DFT results

Within HSE06, Y₃O₄Cl (Cmcm) is found to have a calculated least direct gap of 5.75 eV, a density of 4.50 g/cm³ and an energy above competing phases of 11 meV/atom.

LiAl₃P₂S₂ (F4̄3m) was studied in r2SCAN, where its calculated least direct gap equals 1.53 eV.

Within HSE06+D3, strontium magnesium iodide (SrMgI₄) (P2/m) is found to have a calculated least direct gap of 3.90 eV, a density of 4.59 g/cm³ and an energy above competing phases of 44 meV/atom.

magnesium manganese sulfide (MgMnS₂) (Pnnm) was studied in HSE06, where its calculated least direct gap equals 3.06 eV.